First-principles data

zinc-blende GeSi (space group F$\bar{4}$3m, cubic), Co$_{\mathrm{Si}}$; r2SCAN with HSE06 band edges (remark: a charge may not be stable; this method missed its lab check); highest stable charge 1 e